DFT results

Ni2Pt2GeSi (P4mm), neutral Si vacancy defect (Vac_{Si}), 24-atom cell by PBEsol => DOS within ~0.4 eV of E_F 0.479 states/eV per atom